Simulation summary

Compound; System; Theory; Remark; Result
CH3C(CH3)O(ads) → CH3CCH3(ads) + O(ads) on Si-terminated C54-phase TiSi2(111); -; harmonic transition-state theory on rev-vdW-DF2; this method missed its lab check on barriers; "log10(k1/s⁻¹), forward step, T = 200 °C 8.1; log10(k1/s⁻¹), forward step, T = 300 °C 9.0; log10(k1/s⁻¹), forward step, T = 400 °C 9.7; log₁₀(k_−1/s⁻¹), reverse step, per site with θ = 1 for each reacting adsorbate, T = 300 °C 3.6; log10 γ at 300 °C, γ = reaction probability per gas-surface collision -0.3"
the reaction CH3CH2C* → CH3CHC* + H* on Mo(110); -; harmonic transition-state theory on r2SCAN+rVV10//rev-vdW-DF2; the same calculation in rev-vdW-DF2 missed its lab check on barriers; "log10(k1/s⁻¹), forward step, T = 200 °C 9.3; log10(k1/s⁻¹), forward step, T = 300 °C 9.9; log10(k1/s⁻¹), forward step, T = 400 °C 10.3; log₁₀(k_−1/s⁻¹), reverse step, per site with θ = 1 for each reacting adsorbate, T = 300 °C 7.2"
Ru(0001)-mediated conversion of Ru(acac)(CO)* to Ru(CO)* and acac*; acac: acetylacetonate; harmonic transition-state theory on r2SCAN+rVV10//rev-vdW-DF2; "the same calculation in rev-vdW-DF2 missed its lab check on barriers; DFT didn't follow the whole path"; "log10(k1/s⁻¹), forward step, T = 200 °C 5.7; log10(k1/s⁻¹), forward step, T = 300 °C 6.6; log10(k1/s⁻¹), forward step, T = 400 °C 7.3; log₁₀(k_−1/s⁻¹), reverse step, per site with θ = 1 for each reacting adsorbate, T = 300 °C 8.5"
reaction Ir(C2H4)2(acac)* → Ir(CH3C(O)CC(CH3)O)(C2H4)2* + H* on Ir(211); acac: acetylacetonate; harmonic transition-state theory on rev-vdW-DF2; "this method missed its lab check on barriers; it probably has a faster way to split"; "log10(k1/s⁻¹), forward step, T = 200 °C 6.0; log10(k1/s⁻¹), forward step, T = 300 °C 7.5; log10(k1/s⁻¹), forward step, T = 400 °C 8.5; log₁₀(k_−1/s⁻¹), reverse step, per site with θ = 1 for each reacting adsorbate, T = 300 °C -8.7; log10 γ at 300 °C, γ = reaction probability per gas-surface collision 0.0"